We ran HSE06 on the Ga_Zr-V_O complex in baddeleyite (zirconia) (charge 0, spin 1/2, on the O site with 3 Zr at a mean 2.09 Å, about C1 symmetry, nucleus: Zr with 7 O at 2.06 to 2.29 Å, 3.4 Å from the atom with the most spin) (remark: hardly checked against measurements for such a metal; this charge is never the stable one; the orbital term is left out, and may be large; the isotropic part lacks core polarization) and found that its axial ⁹¹Zr hyperfine coupling b (A∥ = a + 2b) is 0.40 MHz.

When the F_O-Sc_Hf complex in HZO [Pc] (polar orthorhombic phase, Hf and Zr in alternate (001) planes, charge -1, spin 1/2, on the O site with 2 Hf and 1 Zr at a mean 2.11 Å, about C1 symmetry, nucleus: Zr with 6 O at 2.08 to 2.27 Å and 1 F at 2.34 Å, with the most spin) is calculated with PBEsol on HSE06 geometries (remark: hardly checked against measurements for such a metal; the orbital term is left out, and may be large; the isotropic part lacks core polarization), the axial ⁹¹Zr hyperfine coupling b (A∥ = a + 2b) is -14.6 MHz.